Calculated properties

[HSE06 (partly with r2SCAN force constants) + T-matrix and Boltzmann transport] diamond-cubic germanium (Fd-3m), point defect I_Ge, defect charge +1, carrier-phonon scattering not included (remark: the same calculation in r2SCAN missed its lab check on dopants that give free carriers; rough, as its electronic state depends on the k-points; the force constants are rough): defect concentration giving ΔκL/κL,0 = −10% at room temperature = 3.5e+18 cm⁻³, defect concentration giving ΔκL/κL,0 = −50% at room temperature = 6.6e+19 cm⁻³
[PBEsol (partly with r2SCAN force constants) + T-matrix and Boltzmann transport] AlSb (F-43m), N on Sb's site, charge -1, 1 unpaired electron, no free-carrier scattering (remark: the same calculation in r2SCAN missed its lab check on dopants that give free carriers; the defect's scattering is probably a little low; leaves out scattering by the defect's spin or reorientation): defect concentration giving ΔκL/κL,0 = −10% at room temperature = 5.8e+18 cm⁻³, defect concentration giving ΔκL/κL,0 = −50% at room temperature = 8.2e+19 cm⁻³
[PBEsol (partly with r2SCAN force constants) + T-matrix and Boltzmann transport] wurtzite AlN (P63mc), Ni on Al's site, charge -1, 2 unpaired electrons, no free-carrier scattering, averaged over directions (remark: the same calculation in r2SCAN missed its lab check on dopants that give free carriers; the defect's scattering is probably a little low; leaves out scattering by the defect's spin or reorientation; from a small supercell, whose images affect the defect strongly; sensitive to a small gap between the defect's levels): defect concentration giving ΔκL/κL,0 = −10% at room temperature = 3e+18 cm⁻³, defect concentration giving ΔκL/κL,0 = −50% at room temperature = 5.2e+19 cm⁻³